{"formula": "Ge5C2F2", "sg": "P-3m1", "xc": "r2SCAN+rVV10", "formation energy per atom [eV atom⁻¹]": -0.26}
{"formula": "KV2I6", "sg": "C2/m", "xc": "r2SCAN+U+rVV10", "remark": "the magnetic order is undecided", "maximum on-site magnetic moment [μ_B]": 2.64, "magnetisation μ0M [T]": 0.17, "E(lowest non-FM order) − E(FM) [meV per magnetic atom]": 0.0}
{"formula": "monoclinic Ti₃Y₂B₂", "sg": "P2/m", "xc": "DFT-r2SCAN", "remark": "the magnetic order is undecided", "magnetization M [Bohr magnetons per atom]": 0.28}
{"formula": "FeTa2Te6", "sg": "P21/m", "xc": "r2SCAN+rVV10", "maximum on-site magnetic moment [μ_B]": 2.73, "magnetisation μ0M [T]": 0.00, "modulus of the electron spin polarization P(EF) [%]": 0.00, "E(lowest non-FM order) − E(FM) [meV per magnetic atom]": -55}
{"formula": "tetragonal IrNiMoSi₂", "sg": "I4/mmm", "xc": "DFT-r2SCAN", "D_calc [g/cc]": 10.14, "decomposition energy ΔEd (compound minus competing phases) [meV atom⁻¹]": 242, "atomisation energy per atom [eV atom⁻¹]": 5.71, "electronic DOS g(EF) [per eV per atom]": 0.67}
{"formula": "Ba2SnMo2N4", "sg": "P21", "xc": "DFT-r2SCAN", "formation energy per atom [eV atom⁻¹]": -0.71}
{"formula": "monoclinic TiCF₇", "sg": "P2", "xc": "r2SCAN+U+rVV10", "D_calc [g/cc]": 2.69, "decomposition energy ΔEd (compound minus competing phases) [meV atom⁻¹]": 30}
{"formula": "zircon-type YAsO₄", "sg": "I4₁/amd", "xc": "an optimally tuned hybrid (PBE-based)", "tuned short-range exact-exchange mixing parameter [%]": 30.1, "spread of the Wannier function used for tuning [Å²]": 1.79}